LiRhS$_{2}$ in P$\bar{3}$m1 / PBEsol / atomic volume: 15.3 Å³ per atom
Ca$_{4}$La$_{4}$IrRu in I4/mmm, biaxial ε$_{∥}$ = +0.5%, (001) plane / PET-OMat-S (machine-learned potential) / softest optical mode frequency at q = 0 (negative if unstable): -33.26 cm^-1